Computed values

Zn3CdSe2STe [Pmm2]
functional: r2SCAN meta-GGA
electron band mass: 0.13 m₀